{"compound": "Mg2Zn3SeS4", "space_group": "I-4m2, no. 119", "method": "perturbation theory (r2SCAN)", "electronic dielectric constant supplied to AMSET": 4.8}